GFN1-xTB (tight binding) predicts that YGa3N4 in Pmm2 has a shear modulus (Hill average) of 24.69 GPa, a Young's modulus (Hill average) of 67.84 GPa, a Poisson's ratio (Hill average) of 0.374, a longitudinal speed of sound in a polycrystal of 4.497 km/s, a transverse speed of sound in a polycrystal of 2.020 km/s and an elastic Debye temperature of 295.1 K.
r2SCAN predicts that Au2InSn in Cm has a density of states within about 0.4 eV of the Fermi level of 0.382 states/eV per atom.
MACE-MPA-0 (machine-learned potential) predicts that Ca2AlBiO6 in Fm-3m has an energy of formation of -2.29 eV/atom.
rVV10 predicts that C4H10N2O4 in Pccn (-2% biaxial strain in the (010) plane) has an energy relative to the unstrained cell of 0.670 meV/atom and a mean in-plane stress, positive in tension of -0.654 GPa.